| Formula | Symmetry | System | Method | Result |
|---|---|---|---|---|
| InSeCl7 | P1 | - | r2SCAN+D3(BJ) | V/N 28.1 Å³/atom |
| Fe4Co5 | I4/mmm | - | r²SCAN | V/N 11.4 Å³/atom |
| C22H12S2 | P21 | at p = 6 GPa | r2SCAN+D3(BJ) | distance from C to its farthest first-shell neighbor 1.432 Å; relative volume change -20.02 % |
| V7Co | I4/mmm | - | HSE06 | calculated VBM–CBM gap 0.00 eV |